WO2I2 on the (110) surface of tungsten by rev-vdW-DF2 (remark: this method missed its lab check; some starts fell apart, so it may be short-lived) => adsorbate binding energy (negative = attractive) -5.42 eV, ΔE_form (ref. W(s), HI(g), H2O(g), H2(g)) -6.17 eV
otherwise hydrogen-terminated 4H-SiC(0001) surface with steps one bilayer high, reaction H(g) + CH3* → CH2* + H2(g) (abstraction by a radical) at a surface C atom at a step's edge, neighbouring C site occupied by H, cell area 2.62 nm² by ωB97M-V//r²SCAN+rVV10 (remark: r2SCAN+rVV10 missed its lab check on barriers) => activation energy from the adsorbed state 0.37 eV, TS energy vs. separated reactants 0.43 eV, reverse barrier from the adsorbed products 0.81 eV, max(Ej − Ei) over all states i and later states j of the reaction path, including the desorbed state 0.43 eV
unsupported (001) nanosheet comprising 4 cationic layers of t-ZrO2 (P42/nmc), (a, b, c) = (3.6, 3.6, 5.2) Å for indexing, 2:1 F-for-O exchange on both faces, 2 O replaced per face per 26 Å² cell by r²SCAN on r²SCAN+rVV10 geometries (remark: not checked against measurements) => energy of the parent bulk crystal relative to the bulk monoclinic (P21/c) phase 79.8 meV per cation
(101) surface of α-cristobalite SiO2 with a single-silanol density of 4.9 nm⁻², etch step (*O)SiF3 + MeOH(g) → *OH + SiF3(OCH3)(g) (MeOH breaking the last Si-O back bond; once the site has reacted with 2 HF), simulation box with 1.63 nm² in-plane area by HSE06-D3(BJ)//r²SCAN+rVV10 (remark: not checked against measurements) => ΔE_ads prior to reaction (< 0 when bound) -0.74 eV, reaction energy from separated reactants to separated products 0.28 eV, reaction energy from separated reactants to separated products at the most favorable site found 0.19 eV, E(adsorbed products) − E(separated reactants) -0.35 eV, desorption energy E_des of the volatile product 0.63 eV
surface-hydroxylated m-HfO2(-111) (2.3 OH_t and 2.3 OH_br per nm²), C atom (in C3H9HfNO; bonded to 3 H and C) of the adsorbed product of the step (O)2Hf(NEtMe)2* + H2O → (O)2Hf(NEtMe)(OH)* + HNEtMe (earlier: Hf(NEtMe)4 binds at O-H and loses NEtMe as HNEtMe, then the grafted group loses NEtMe as HNEtMe to another O-H), θ = 0.76 nm⁻² by PBEsol ΔSCF on r²SCAN+rVV10 geometries (remark: its lab check passed, but had no case like this; the product may have lower forms) => carbon 1s ionisation energy referred to the adsorbate-free surface's vacuum level after calibration against a single measured line 290.11 eV
bare β-Si3N4 (0001) surface, Cl atom (bonded to Al, and to Si of the surface; one of 2 alike) of intact adsorbed AlCl3, θ = 0.67 nm⁻² by PBEsol ΔSCF on r²SCAN+rVV10 geometries (remark: its lab check passed, but had no case like this; the surface is metastable, as it has a lower form; at best metastable, as a reacted form is lower) => chlorine 2p3/2 ionisation energy referred to the adsorbate-free surface's vacuum level after calibration against a single measured line 206.35 eV
clean Mo(110), MoOCl4 adsorbed on a full inhibitor layer of bis(dimethylamino)dimethylsilane (bound by SiMe2(NMe2)2 → SiC6H17N2* + ½ H2; 2.0 per nm²), less one molecule per cell,, supercell area 1.54 nm², p_gas = 10 Pa by transition-state theory on rev-vdW-DF2//r²SCAN+rVV10 (remark: not checked against measurements; with estimated vibrations) => log10 of the equilibrium fractional coverage by the intact molecule at 400 °C, ignoring reactions 0.0
Al–O bond-breaking reaction of the Al2O3 model cluster Al(OH)2(H2O)-OAl(OH)2(H2O) with HO2⁻ (O–O bond retained) in water, with 3 extra explicit water molecules and 1 M etchant, route where the new group first attaches to the metal by r²SCAN-D4/SMD//B3LYP-D4 (remark: this method missed its lab check; includes the metal's uptake of water; the metal may hold too few waters; forms with a further bridge, which can be much lower, were left out) => relative Gibbs energy of the post-reaction complex (25 °C, separated reactants as zero) -40.4 kJ/mol
surface reaction Al(N(CH3)2)F2(ads) → Al(N(CH3)2)F(ads) + F(ads) on Al-terminated γ-TiAl(110) by RPBE//rev-vdW-DF2 => barrier height from the adsorbed reactant to the transition state 0.63 eV, ETS relative to the gas-phase reactant -0.98 eV
dissociation of MoO2ClBr into MoO2Br and Cl in the gas phase by PBE0-D3(BJ)//ωB97X-D3(BJ) (remark: not checked against measurements) => D_0 4.21 eV
isolated neutral Li–Kr atom pair, lowest-energy state found, classical scattering from the repulsive branch, as a function of c.m. collision energy by scalar-relativistic PBE0 (remark: not checked against measurements) => elastic momentum-transfer cross section Qm at 100 eV 2.06 Å², elastic momentum-transfer cross section Qm at 300 eV 0.991 Å², elastic momentum-transfer cross section Qm at 1000 eV 0.395 Å², elastic momentum-transfer cross section Qm at 3000 eV 0.143 Å²
Pca2_1 Hf0.5Zr0.5O2 (010) slab in vacuum (6 cation layers), polarized along c, alternating planes of hafnium and zirconium, 1 oxygen per 27 Å² of each face exchanged for 2 fluorine apiece by HSE06 on r²SCAN+rVV10 geometries (remark: not checked against measurements; the k-mesh can miss a band edge) => E_vac − E_CBM(bulk) averaged over both faces 4.04 eV
gas-phase reaction Sc(dmap)3 + H2O → Sc(OH)(dmap)2 + Hdmap, dmap: 1-dimethylamino-2-propoxo by r²SCAN-D4//PBE0-D3(BJ) (remark: not checked against measurements; the saddle lies below the separated products; the reactants first form a complex; the barrier from the reactants' complex may be much higher) => apparent enthalpy barrier of the single step at 298 K, relative to infinitely separated reactants -25.9 kJ/mol
MgO(100) (clean surface), etch step PF3(g) → F (on 2 Mg) + PF2 (on 2 Mg and 1 O) (PF3 breaking its P-F bond), simulation box with 1.41 nm² in-plane area by r²SCAN+rVV10 (remark: the saddle covers only a later part of the step; the saddle may be that of another motion) => scissile F–P bond length in the transition structure 3.39 Å
short-circuited SrMoO3(001)/wurtzite AlN(0001)/SrMoO3(001) capacitor with MoO2-terminated electrodes, 8 cation planes thick, cubic perovskite SrMoO3 strained to fit the film, single domain by r²SCAN+rVV10 (remark: not checked against measurements; an electrode reconstructed; an interface reacted) => Pz(mid-film structure) − Pz(layered hexagonal) at zero field 131.2 μC/cm², through-thickness strain in the middle of the film relative to bulk strained to the same in-plane lattice -0.4 %
aqueous cleavage of the Si-H bond of Si(SiH3)3-H (a cluster model of silicon) by acid hydrolysis with H3O⁺, direct mechanism with no adduct intermediate, 3 additional explicit waters, etchant concentration 1 mol/L by DLPNO-CCSD(T)/CBS//B3LYP-D4 plus ωB97M-V/SMD solvation (remark: this method missed its lab check; probably too high, as the hydronium must stay beside the bond) => free energy of activation ΔG_act (25 °C, max. rise from reactants or any prior minimum) 150.5 kJ/mol, log10 of the pseudo-first-order Eyring rate constant per bond in s⁻¹ at 25 °C and 1 mol/L etchant -13.6